crystal & symmetry & case & method & remark & result \\
\hline
Pd$_{3}$Ca$_{2}$ & - & slab model of the (110) surface, about 9 Å thick, with lanthanum in place of the outermost calcium & DFT (r2SCAN) & - & electronic DOS in a window of about ±0.2 eV centered on the Fermi energy 0.392 states/eV per atom \\
Cu$_{6}$La$_{2}$P$_{3}$ & P-62m, hexagonal & (10-10) slab, 12.4-Å-thick slab & DFT (PBEsol) & doubtful & electronic DOS in a window of about ±0.2 eV centered on the Fermi energy 0.366 states/eV per atom \\
TiLi$_{2}$Cs$_{2}$O$_{4}$ & P-1, triclinic & point defect $\mathrm{As_{O}}$ (site 2 of 4), site fraction 1/16 & hybrid DFT (HSE06) & doubtful: it relaxed to a cell whose proportions differ from the given one's by over 8% & substitutional energy 4.73 eV \\
CrRh2Sn & P4/mmm & Pt substituting for Rh, 1 in 16 & N12 & doubtful: it includes the strain energy of another functional's geometry & substitutional energy 0.05 eV \\